Calculated properties

hydroxylated α-cristobalite SiO$_2$(101) (single silanols, 4.9 OH/nm²), reaction O-SiHCl(OH)* + H2O → O-SiH(OH)2* + HCl (co-reactant's ligand exchange; following O-H* + SiHCl3 → O-SiHCl2* + HCl and then O-SiHCl2* + H2O → O-SiHCl(OH)* + HCl; the grafted Si is bonded to one O of the surface), 1.63 nm² supercell | RPBE//r2SCAN+rVV10 (remark: not checked against measurements) | reactant adsorption energy (negative if bound): -0.38 eV | E$_{rxn}$ (non-interacting reactants to non-interacting products): -0.01 eV | net energy change from isolated reactants to isolated products at the most favorable site examined: -0.05 eV | energy of reaction with all products still adsorbed, relative to the isolated reactants: -0.11 eV | E$_{des}$ of the gas-phase product: 0.09 eV
Ge(111) with a single hydrogen atom chemisorbed on each first-layer germanium atom, etch step (*Ge)SiF3 + H2O(g) → *GeH + SiF3(OH)(g) (H2O breaking the last Si-Ge back bond), 1.25 nm² surface cell | HSE06-D3(BJ)//r2SCAN+rVV10 with a ωB97M-V cluster correction (remark: not checked against measurements) | reactant adsorption energy (negative if bound): -0.19 eV | E$_{rxn}$ (non-interacting products minus non-interacting reactants): -0.71 eV | reaction energy ΔE$_r$ (free reactants to adsorbed products, desorption excluded): -0.98 eV | desorption energy E$_{des}$ of the volatile product: 0.26 eV
Si(100)-(2×1), with one H on each dimer atom, reaction Si-H* + PCl3 → Si-PCl2* + HCl (ligand exchange on a hydrogen-ended surface), 1.18 nm² cell | HSE06-D3(BJ)//r2SCAN+rVV10 (remark: not checked against measurements) | reactant adsorption energy (negative if bound): -0.44 eV | E$_{rxn}$ (non-interacting reactants to non-interacting products): -0.36 eV | energy of reaction with all products still adsorbed, relative to the isolated reactants: -0.54 eV | E$_{des}$ of the gas-phase product: 0.18 eV